Calculated properties

Task: estimate the rev-vdW-DF2 result for Mo in place of one Ta atom 0.8 Å below the Si-terminated TaSi2(10-12) surface.
Answer: Mo–Ta NN distance 3.12 Å